Calculated properties

HSE06 gives a substitutional indium impurity at the gallium site complexed with a substitutional calcium impurity at the gallium site (In_{Ga}–Ca_{Ga}) in gallium mononitride (charge 0, spin 1/2, about C1 symmetry, nucleus: Ga with 4 N at 1.93 to 1.95 Å, 4.66 Å from the atom with the most spin) (remark: the isotropic part lacks core polarization) a principal value of A(⁶⁹Ga) closest to zero of -2.15 MHz, an intermediate-magnitude principal value of the ⁶⁹Ga hyperfine tensor of -11.4 MHz and a largest-magnitude principal value of the ⁶⁹Ga hyperfine tensor of -11.6 MHz.
r2SCAN predicts that an As vacancy plus H close to the interface between Al2O3 and the cation-terminated (001) face of In0.5Ga0.5As (4.9 Å below interface 1 on the In0.5Ga0.5As side, top Al2O3/cation-terminated In0.5Ga0.5As(001) interface) (remark: one site in one model; one charge is only metastable; the same calculation in HSE06 missed its lab check) has a thermodynamic charge-state transition energy (+2/+1) from the valence band top of In0.5Ga0.5As of 0.24 eV and a thermodynamic charge-state transition energy (+1/0) from the valence band top of In0.5Ga0.5As of -0.21 eV.
LAK on r2SCAN geometries gives an O atom (bonded to 3 Ga and 1 Zn; 2.91 Å from the defect) at an O vacancy with one H 3.9 Å away (charge -1; as H on metal; the missing O was bonded to 1 In and 2 Ga; the metals nearest to the vacant site are In at 1.4 Å, Ga at 1.7 Å, Zn at 2.2 Å, Ga at 2.8 Å and Zn at 3.6 Å) in a-InGaZnO (In:Ga:Zn = 1:2:1) (remark: such values missed their lab check; a learned potential made the glass; metals trap two of the electrons, and in HSE06 such forms are almost never as stable as charge +1) a C_Q(¹⁷O) of 2.24 MHz.
r2SCAN ΔSCF on r2SCAN+rVV10 geometries predicts that a C atom (in C4H10AlO4; bonded to 3 H and Al) of the adsorbed product of the step O-AlMe(OiPr)* + O3 → O-AlMe(OCMe2-OOOH)* (earlier: AlMe2(OiPr) monomer binds at O-H and loses Me as CH4) on hydroxylated α-Al2O3(0001) (15.3 bridging OH/nm²) (θ = 0.73 nm⁻²) (remark: not checked against measurements; the product may have lower forms) has a C 1s BE shift from the gas-phase DMAI value for C with bonds to 3 H and Al of -2.25 eV, an initial-state part of the C 1s shift (relative to C bonded to 3 H and Al in gaseous AlMe2(OiPr)) of -1.34 eV and a final-state contribution to the C 1s core-level binding-energy shift relative to C bonded to 3 H and Al in gas-phase AlMe2(OiPr) of -0.91 eV.
rev-vdW-DF2 predicts that the elementary step CH3CCH3* → CH3CCH2* + H* on the Al/Cu-terminated η2-CuAl(001) surface, with cell axes ordered b < c < a (remark: this method missed its lab check) has an intrinsic activation energy of the surface step, from the adsorbed reactant of 1.06 eV.
r2SCAN ΔSCF on r2SCAN+rVV10 geometries gives an N atom (in C2H6N; bonded to 2 C, and to 2 Cu of the surface) of reacted Sn(NMe2)4 (split into C6H18N3Sn (on Cu) and C2H6N (on Cu)) on pristine copper (100) substrate (θ = 0.99 nm⁻²) (remark: its lab check passed, but had no case like this; other products may be lower) a binding energy of the N 1s photoemission line (zero at the Fermi level, calibrated using one measured line) of 397.67 eV.
r2SCAN+rVV10 gives the band of the antisymmetric C-H stretch of CH2 bonded to two C (one mode per cell) at the reacting site before the step O-Ru(EtCp)* + N2H4 → O-Ru(NHNH2)* + EtCpH (earlier: Ru(EtCp)(dmpd) binds at O-H and loses dmpd as Hdmpd; dmpd = 2,4-dimethylpentadienyl) on α-cristobalite SiO2(101) with 4.9 single silanols per nm² (1.6 nm² cell) an avg. bond length (stretching bonds) of 1.097 angstrom and a longitudinal interatomic force constant (Cartesian IFC) of the bond of 28.8 eV/Å².
HSE06 ΔSCF on r2SCAN geometries gives a substitutional sulfur impurity at the carbon site complexed with a substitutional boron impurity at the carbon site (S_{C}–B_{C}) in 4H-carborundum (space group No. 186) (4H polytype, charge -1, on the C site with 4 Si at 1.88 to 1.90 Å and the C site with 4 Si at 1.89 Å, atom: B with 4 Si at 1.87 to 1.92 Å, part of the defect) (remark: such values missed their lab check, which had only other elements) a B 1s binding energy minus that of boron substituting for silicon in charge state -1 of -3.66 eV.
HSE06 gives a Si dangling bond (backed by three Si, a centre of the Pb family) with P in place of the Si near the interface of Si2N2O/Si(001) (0.9 angstroms inside the silicon from interface 1) (remark: one site in one model; not checked against measurements) a passivation reaction energy (negative if exothermic) exchanging atoms with black P and Si (Fermi level at mid-gap of Si) of -1.02 eV.
harmonic transition-state theory on r2SCAN+rVV10//rev-vdW-DF2 gives CH2CNH* → CH2CN* + H* on Hf/N-terminated HfN(100) (remark: the same calculation in rev-vdW-DF2 missed its lab check on barriers) a decadic logarithm of the forward rate coefficient in s⁻¹ at 200 °C of 2.3, a decadic logarithm of the forward rate coefficient in s⁻¹ at 300 °C of 4.3, a decadic logarithm of the forward rate coefficient in s⁻¹ at 400 °C of 5.7, a log10 of the reverse rate constant in s⁻¹ at 300 °C, per site at unit coverages of -2.6 and a log₁₀ of the surface reaction probability per collision from the gas phase at 300 °C of 0.0.
r2SCAN+rVV10 gives the Ta_Mo defect in freestanding single-layer 2H-MoS2 at −2% biaxial strain (remark: such values missed their lab check) an acceptor level (0/-) above Ev of 0.51 eV, an acceptor level (0/-) below Ec of 1.52 eV and an absolute (0/-1) transition level (vacuum level = 0) of -5.59 eV.
HSE06 ΔSCF on r2SCAN+rVV10 geometries predicts that a W atom (in F5W; bonded to 5 F, and to 2 N of the surface) of reacted WF6 (split into F5H2NW (with NH2 from the slab, on N) and F (on Al)) on AlN(10-10), with one NH2 on each top Al and one H on each top N (coverage 1.08 per nm²) (remark: its lab check passed, but had no case like this; its calibration, in a metal, may not carry over; other products may be lower; less sure, as electrons probably drifted into a level that the hole pulls down; functionals disagree widely; less sure for a transition metal in a compound) has a binding energy Eb of the tungsten 4f7/2 level with respect to the vacuum level of the surface without adsorbates (calibrated to one measured line) of 41.42 eV.
HSE06 ΔSCF on r2SCAN geometries gives a Ga atom (neighbours O at 1.82, 1.83, 1.87 and 1.92 Å; nearest metal Ga at 2.98 Å; 2.06 Å from the defect) at an O vacancy (charge +2; the missing O was bonded to 3 Ga; nearest metals Ga at 2.0 Å, Ga at 2.1 Å, Ga at 2.7 Å, Ga at 2.9 Å and Ga at 3.3 Å) in amorphous Ga-Zn oxide (Ga:Zn = 5:1) (remark: not checked against measurements; a learned potential made the glass; includes a lasting rearrangement of the glass; without the cell's charged background, about 0.2 eV higher per unit of positive charge) a Ga 2p chemical shift in binding energy, referenced to the average of all Ga sites in the defect-free film of 0.67 eV.
PBEsol on HSE06 geometries gives a vacancy on the oxygen sublattice complexed with a substitutional calcium impurity at the hafnium site (V_{O}–Ca_{Hf}) in monoclinic hafnium(IV) oxide (charge +1, spin 1/2, on the O site with 3 Hf at a mean 2.08 Å, about C1 symmetry, nucleus: O with 4 Hf at 2.14 to 2.24 Å, 2.71 Å from the atom with the most spin) (remark: this charge is never the stable one) an a_iso(¹⁷O) of -1.48 MHz, an anisotropic ¹⁷O hyperfine coupling constant b (A∥ = a + 2b) of -3.70 MHz, a ¹⁷O CQ of -0.78 MHz and a Voronoi spin population of the atom of 0.021 electrons.
PBEsol on HSE06 geometries predicts that a substitutional titanium impurity at the hafnium site complexed with a substitutional aluminum impurity at the zirconium site (Ti_{Hf}–Al_{Zr}) in hafnium zirconate (space group No. 7) (polar orthorhombic phase, Hf and Zr in alternate (001) planes, charge -2, spin 1/2, about C1 symmetry, nucleus: Zr with 7 O at 2.05 to 2.23 Å, 3.4 Å from the atom with the most spin) (remark: hardly checked against measurements for such a metal; the isotropic part is numerically unsure by about 3 MHz; the isotropic part lacks core polarization) has an a_iso(⁹¹Zr) of -7.26 MHz.
ωB97M-V/SMD//B3LYP-D4 predicts that H3PO4 + Cd(OH)(SH)(H2O)2 → P(O)(OH)2(OCd(OH)(H2O)2) + H2S in water (undissociated species, c = 1 mol/L, pure H2O as implicit solvent only) (remark: checked against only a few measurements) has a free energy of reaction ΔGr (T = 25 °C) of -9.9 kJ/mol and a ΔE_rxn (electronic) of -33.8 kJ/mol.
PBEsol on HSE06 geometries gives Ni on Ti's site in rutile TiO2 (space group P42/mnm) (charge +2, spin 1, about Cs symmetry, nucleus: Ni with 6 O at 1.85 to 1.87 Å, part of the defect, 1.86 Å from the atom with the most spin) (remark: a lower, rearranged state exists; the ground state is unsure; not a gapped ground state in this method) a Voronoi spin population of the atom of 0.131 electrons.
RPBE on r2SCAN geometries predicts that Ca solute in pentatitanium trisilicide (space group No. 193) (chemical-potential range limited by precipitation of the pure elements or by vacancies forming spontaneously, without other compounds as competing phases) (remark: the same calculation in r2SCAN missed its lab check; this route is in doubt) has a Ti-rich equilibrium activation enthalpy of diffusion via V_Ti, with its most stable site as the zero of energy of 5.18 eV and an equilibrium activation energy for diffusion by the Ti vacancy mechanism, relative to its most stable site (Si-rich limit) of 3.98 eV.
r2SCAN ΔSCF on HSE06 geometries gives an O atom (bonded to 3 Zr at 2.02 to 2.65 Å; 5.3 Å from the defect's centre; 5.2 Å into the amorphous ZrO2 from the other interface) at an O vacancy (charge +2; 1.8 Å into the amorphous ZrO2 from the interface) in a stack of amorphous ZrO2 film on amorphous Al2O3 (remark: atoms' shifts narrowly missed their lab check; one small model of the interface; includes a wider rearrangement of the stack) a ΔEB(O 1s) relative to the same atom in the defect-free system of 0.51 eV.
r2SCAN ΔSCF on r2SCAN+rVV10 geometries gives a Cl atom (bonded to 3 Ru of the surface) of the adsorbed product of the step TaCl5 → TaCl4* + Cl* on pristine ruthenium (0001) substrate (θ = 0.99 nm⁻²) (remark: not checked against measurements; the product may have lower forms) a ΔEB(Cl 2p3/2) + Φ(adsorbate-free surface), relative to the average over 5 Cl bonded to Ta in gaseous TaCl5 of -2.09 eV, an initial-state part of the Cl 2p3/2 shift (relative to Cl bonded to Ta in gaseous TaCl5, a mean over 5 such atoms, after adding the adsorbate-free surface's work function) of 0.63 eV and a final-state (screening) part of the Cl 2p3/2 shift (relative to Cl bonded to Ta in gaseous TaCl5, a mean over 5 such atoms, after adding the adsorbate-free surface's work function) of -2.72 eV.
r2SCAN with HSE06 band edges gives interstitial W in MgZn7Se8 (space group F-43m) (an ordered alloy, with the pure elements as reservoirs) (remark: a lower state may be missing; not checked against measurements) a defect formation energy E^f for a mid-gap Fermi level of 5.13 eV and a defect charge state q (EF at midgap) of 2 e.
r2SCAN gives an O atom (bonded to 2 In and 2 Zn; 3.63 Å from the defect) at an O vacancy with one H 3.3 Å away (charge -1; as H on metal; the missing O was bonded to 2 In and 2 Zn; the metals nearest to the vacant site are In at 1.6 Å, Zn at 1.8 Å, Zn at 2.0 Å, Zn at 2.3 Å and Zn at 3.6 Å) in a-InGaZnO (In:Ga:Zn = 5:1:6) (remark: not checked against measurements; a learned potential made the glass; it may ionize in a larger cell; metals trap two of the electrons, and in HSE06 such forms are almost never as stable as charge +1; without the cell's charged background, about 0.2 eV higher per unit of positive charge; with the core hole its sign may differ) an initial-state O 1s core-level binding energy shift relative to the O average in the defect-free film of -0.17 eV and an initial-state chemical shift of the O 1s XPS binding energy from the same atom's defect-free value of -0.13 eV.
ωB97X-D3(BJ) gives the vapor-phase protolysis InCp + HBr → InBr + C5H6 an In–C bond distance (reacting bond, first reactant) of 2.59 angstrom, a Mayer bond index for the In-C bond that reacts in the first reactant of 1.35, a Hirshfeld charge of In in the first reactant of 0.23 e, an internuclear distance of the reacting H–Br bond in the second reactant of 1.42 angstrom and a Mayer bond order (MBO) of the reactive H–Br bond in the second reactant of 0.99.
HSE06 predicts that interstitial O near the monoclinic ZrO2(001)/amorphous SiO2 interface (2.4 Å into the monoclinic ZrO2 from interface 1, bonded to 1 O at charge +2, bonded to 1 Si + 1 Zr at charge -2) (remark: one site in one model; the defect moves or rebonds away from this site) has a net spin magnetic moment in charge state +1 of 1 μB, an O–Si bond length, the shortest bond of the O atom, in charge state +1 of 1.597 angstrom, an IAO partial charge on O (charge state +1) of -0.88 e and a largest Hirshfeld atomic magnetic moment, on O, in charge state +1 of 0.78 μB.
r2SCAN+rVV10 predicts that a wurtzite AlN(0001) film sandwiched between Ti-terminated TiN(111) electrodes under short-circuit conditions (8 cation planes thick, rock-salt TiN strained to fit the film, abrupt single-domain model, with 2/3 N added for each outermost cation at its top interface, polarized toward the top interface, at the interface that the polarization points away from) (remark: not checked against measurements) has a vertical distance between the outermost film cations and the electrode's surface plane of 2.62 angstrom, a vertical buckling in the electrode's terminating layer at the interface of 0.01 angstrom, a total Bader charge in the interface-side half of the electrode slab of 5.30 e/nm², a mean Bader charge on the outermost nitrogen atoms of the film of -2.27 e and a max. height of film N above the film's terminating cation layer of 0.59 angstrom.
RPBE//rev-vdW-DF2 predicts that SiCl2SiCl3 adsorbed on Si-terminated HfSi(210) (axes b < c < a) (remark: the same calculation in rev-vdW-DF2 missed its lab check; some starts fell apart, so it may be short-lived) has a formation energy w.r.t. HCl(g) + SiH4(g) + H2(g) of -4.24 eV.
r2SCAN gives an K atom dissolved interstitially in amorphous HfSiO4 (charge q = +1, average of all cells) (remark: a learned potential made the glass) a K Bader charge, initial configuration of migration of 0.91 e, a total magnetic moment in the initial state of migration of 0.0 μB, a nearest-neighbour distance of K in the initial state of migration of 2.73 angstrom and a strain energy of the amorphous host at the initial state of the hop of 0.22 eV.
r2SCAN gives an O atom (bonded to 4 In; 3.52 Å from the defect) at interstitial H (charge -1; as H on metal; nearest metals Zn at 1.9 Å, In at 1.9 Å, In at 2.1 Å, In at 3.1 Å and In at 3.2 Å) in amorphous In-Ga-Zn oxide (In:Ga:Zn = 3:1:1) (remark: such values missed their lab check; a learned potential made the glass; usually not the lowest form at this charge; includes a lasting rearrangement of the glass) a C_Q(¹⁷O) of 2.36 MHz and a quadrupole asymmetry parameter η of 0.10.
DD-PBE0 on HSE06 geometries predicts that interstitial fluorine complexed with a substitutional magnesium impurity at the indium site (F_{i}–Mg_{In}) in c-diindium trioxide (charge -1, spin 1/2, on the In site with 6 O at a mean 2.18 Å, about C1 symmetry, nucleus: O with 1 Mg at 2.01 Å and 2 In at 2.18 to 2.26 Å, with the most spin) (remark: a lower, rearranged state exists) has an a_iso(¹⁷O) of -48.2 MHz, an anisotropic ¹⁷O hyperfine coupling constant b (A∥ = a + 2b) of -130 MHz, a ¹⁷O CQ of -14.1 MHz and a Voronoi spin population of the atom of 0.872 electrons.
r2SCAN+rVV10 predicts that the reaction NH3(g) + CH3* → NH2* + CH4(g) (exchange with a surface group; the molecule's H atom bonds to the surface group's C atom, and the rest of the molecule stays on the surface) at a surface Sc atom next to N on otherwise clean GaN(10-10) surface (neighbouring N capped by H, 1.32 nm² simulation cell) has a zero-point energy correction to the activation energy from the adsorbed state of -0.11 eV, a ZPE correction to the transition state energy, referenced to the separated reactants of 0.03 eV, a ZPE contribution to the adsorption energy of the precursor state before reaction of 0.14 eV and a ΔE_ZPE of the overall reaction, from separated reactants to separated products of 0.10 eV.
HISS gives an O vacancy with added H and F near the interface of orthorhombic Hf0.5Zr0.5O2(100) on amorphous SiO2 (orthorhombic Hf0.5Zr0.5O2 side, distance to interface 1 = 0.3 Å) (remark: one site in one model; the same calculation in HSE06 missed its lab check) a thermodynamic transition level (+2/0) with respect to the valence band maximum of orthorhombic Hf0.5Zr0.5O2 of 4.22 eV and a thermodynamic transition level (0/-2) with respect to the valence band maximum of orthorhombic Hf0.5Zr0.5O2 of 5.86 eV.
RPBE predicts that an O dangling bond with two Al back bonds close to the interface of amorphous Al2O3 on monolayer MoS2 (1.7 Å into the amorphous Al2O3 from interface 1, total charge 0, reaction: O-H + H′2 → O-H′ + HH′) (remark: one path at one site in one model; an end point may not be fully relaxed; not checked against measurements) has an energy of the final state with respect to the neutral passivated site alone and a free H2 molecule of 0.44 eV.